## ZrRuSe [F-43m]
DFT (r2SCAN) results
minimum optical phonon frequency ω_min at the Γ point (imaginary modes negative): 177.7 cm^-1

## LiTiPdIn [F-43m]
DFT (PBEsol) results
minimum optical phonon frequency ω_min at the Γ point (imaginary modes negative): 173.2 cm^-1
linear birefringence (e-ray index minus o-ray index): 0.000

## nickel germanide (NiGe) [P4/nmm, No. 129], -1.5% (110) biaxial strain
PET-MAD-S 1.6 (machine-learned potential) results
minimum optical phonon frequency ω_min at the Γ point (imaginary modes negative): 106.2 cm^-1

## Al5As2Sb3 [Imm2]
DFT (PBEsol) results
minimum optical phonon frequency ω_min at the Γ point (imaginary modes negative): 54.61 cm^-1

## yttrium scandium aluminum nitride (YSc2AlN4) [R-3m, No. 166]
hybrid DFT (HSE06) results
minimum optical phonon frequency ω_min at the Γ point (imaginary modes negative): 138.0 cm^-1

## yttrium scandium nitride (YScN2) [Pmmn, No. 59]
PET-OMat-S+D3(BJ) (machine-learned potential) results
minimum optical phonon frequency ω_min at the Γ point (imaginary modes negative): 139.7 cm^-1

## 3R-WS2 [R3m, No. 160], [11-20]–[1-100] shear strain: +1.2%
rVV10 results
minimum optical phonon frequency ω_min at the Γ point (imaginary modes negative): 279.3 cm^-1

## beta-Ga2O3 [C2/m, No. 12], +2% (001) biaxial strain, out-of-plane dimension fixed
DFT (r2SCAN) results
minimum optical phonon frequency ω_min at the Γ point (imaginary modes negative): 109.9 cm^-1
average electronic part of the relative permittivity: 3.843
static refractive index n(0) averaged over directions: 1.960
measured: unstrained Ga2O3 (C2/m): refractive index = 1.93; unstrained Ga2O3 (β, C2/m): electronic permittivity = 3.53

## sodium yttrium silver selenide (NaY2AgSe4) [P2/m, No. 10], at p = 2 GPa
DFT (r2SCAN) results
minimum optical phonon frequency ω_min at the Γ point (imaginary modes negative): 34.03 cm^-1
average electronic part of the relative permittivity: 6.644
static refractive index n(0) averaged over directions: 2.578

## Ag5Cu3 [P4/mmm], +1.5% uniaxial strain along [110]
DFT (r2SCAN) results
minimum optical phonon frequency ω_min at the Γ point (imaginary modes negative): 49.25 cm^-1

## Cd2MgZn3O6 [P1]
DFT (r2SCAN) results
minimum optical phonon frequency ω_min at the Γ point (imaginary modes negative): 66.31 cm^-1

## lithium zirconium selenide (LiZrSe2) [P-3m1, No. 164], -1.5% [0001] uniaxial strain
DFT (PBEsol) results
minimum optical phonon frequency ω_min at the Γ point (imaginary modes negative): 147.6 cm^-1

## Hf2ZrSe2Te4 [P3m1, No. 156]
rVV10 results
minimum optical phonon frequency ω_min at the Γ point (imaginary modes negative): 17.35 cm^-1

## intermetallic Ta2PtPd [Cmmm, No. 65]
DFT (PBEsol) results
minimum optical phonon frequency ω_min at the Γ point (imaginary modes negative): 64.75 cm^-1

## LaLuCu2O2Te2 [P4mm, No. 99]
DFT (r2SCAN) results
minimum optical phonon frequency ω_min at the Γ point (imaginary modes negative): 36.18 cm^-1
average electronic part of the relative permittivity: 8.292
static refractive index n(0) averaged over directions: 2.880

## intermetallic Ti4Fe [I4/m, No. 87], at p = 6 GPa
DFT (PBEsol) results
minimum optical phonon frequency ω_min at the Γ point (imaginary modes negative): 107.1 cm^-1

## intermetallic SrMgAg2In2 [P-3m1, No. 164]
DFT (r2SCAN) results
minimum optical phonon frequency ω_min at the Γ point (imaginary modes negative): 51.07 cm^-1

## NaAgCdGeSe4 [I-4, No. 82], -0.5% [100] uniaxial strain
PET-MAD-S 1.6 (machine-learned potential) results
minimum optical phonon frequency ω_min at the Γ point (imaginary modes negative): 29.23 cm^-1

## magnesium hafnium fluoride (MgHfF6) [R-3, No. 148], fixed MgTiF6 cell
revPBE0+SOC results
minimum optical phonon frequency ω_min at the Γ point (imaginary modes negative): 73.85 cm^-1

## magnesium cadmium sulfide (MgCdS2) [P3m1, No. 156], ε = -3% along [1-100], all other strain components zero
DFT (PBEsol) results
minimum optical phonon frequency ω_min at the Γ point (imaginary modes negative): 53.93 cm^-1

## Mg4HfGe3O12 [P-1, No. 2]
MACE-MPA-0 (machine-learned potential) results
minimum optical phonon frequency ω_min at the Γ point (imaginary modes negative): -66.63 cm^-1

## PtSi4C4Sn [P3m1, No. 156]
DFT (r2SCAN) results
minimum optical phonon frequency ω_min at the Γ point (imaginary modes negative): 52.93 cm^-1

## BiSbAlS4Br [Cm, No. 8], -1.6% (001) biaxial strain
rVV10 results
minimum optical phonon frequency ω_min at the Γ point (imaginary modes negative): 52.07 cm^-1

## CsIrSe2 [R-3m]
SevenNet-l3i5 (machine-learned potential) results
minimum optical phonon frequency ω_min at the Γ point (imaginary modes negative): 49.67 cm^-1

## NbSe2Br2 [P-1]
HSE06+D3(BJ) results
minimum optical phonon frequency ω_min at the Γ point (imaginary modes negative): 66.90 cm^-1

## lutetium zirconium tantalum oxide (LuZrTaO6) [P4_2nm, No. 102]
SevenNet-l3i5 (machine-learned potential) results
minimum optical phonon frequency ω_min at the Γ point (imaginary modes negative): 66.95 cm^-1

## cesium lithium sulfide (CsLiS) [P-6m2, No. 187]
DFT (PBEsol) results
minimum optical phonon frequency ω_min at the Γ point (imaginary modes negative): 102.2 cm^-1
average electronic part of the relative permittivity: 4.093
static refractive index n(0) averaged over directions: 2.023
linear birefringence (e-ray index minus o-ray index): 0.165

## intermetallic TaNbMo6 [P4/mmm, No. 123], +2% (100) biaxial strain
PET-MAD-S 1.6 (machine-learned potential) results
minimum optical phonon frequency ω_min at the Γ point (imaginary modes negative): 104.3 cm^-1

## intermetallic WRuIrRh [Pmmm, No. 47]
hybrid DFT (HSE06) results
minimum optical phonon frequency ω_min at the Γ point (imaginary modes negative): 71.74 cm^-1

## Ca2AlNbO6 [I4/m]
hybrid DFT (HSE06) results
minimum optical phonon frequency ω_min at the Γ point (imaginary modes negative): -103.0 cm^-1

## yttrium hafnium niobium oxide (YHfNbO6) [P-31c, No. 163]
vdW-DF3-opt1 results
minimum optical phonon frequency ω_min at the Γ point (imaginary modes negative): 54.67 cm^-1

## intermetallic Ir3In2Al [P4/mmm, No. 123]
DFT (r2SCAN) results
minimum optical phonon frequency ω_min at the Γ point (imaginary modes negative): 62.89 cm^-1